We ran PET-MAD-S 1.6 (machine-learned potential) on YSc5S6 in C2/m and found that its atomic volume is 18.3 Å^3/atom.
When a neutral Mg vacancy (next to 12 Mg) in HfMg14Ca in P-6m2 (32-atom cell, from the pure elements) is calculated with HSE06 (remark: doubtful: it includes the strain energy of another functional's geometry), the formation energy E_f is 0.81 eV.
When a substitutional P impurity at the O site (site 3 of 4) in Nb2Li6O7 in P-1 (7.14% P) is calculated with HSE06, the computed largest energy gap near the Fermi level is 1.064 eV and the computed E_LUMO − E_HOMO is 0.000 eV.
When a neutral Ni vacancy (site 4 of 5) in Ni12FeMn3 in Cmmm (32-atom cell, from the pure elements) is calculated with LDA (remark: doubtful: it includes the strain energy of another functional's geometry), the formation energy E_f is 2.32 eV.
We ran r2SCAN+rVV10 on a two-dimensional (2D) nanosheet of RhMnCl6 in C2 (1 layer) and found that its ionization potential (IP) is 6.84 eV.
When PdPtS4 in C2/m is calculated with r2SCAN+D3(BJ), the E_f is -0.40 eV/atom.
We ran PBEsol on the (10-11) surface of WPd4 in R-3m (7.1 Å film) and found that its average DOS within approximately ±0.2 eV of the Fermi level is 1.363 states/eV per atom.
When a substitutional C impurity at the N site (next to 2 Ga and 2 In) in ordered In0.25Ga0.75N in Pmm2 (1 in 16) is calculated with LDA (remark: doubtful: it includes the strain energy of another functional's geometry), the substitutional energy is 3.89 eV.